First-principles data

Formula  Space group  Theory  DOS within ~0.2 eV of E_F [states/eV per atom]
Ta4W  I4/m  GAM  1.004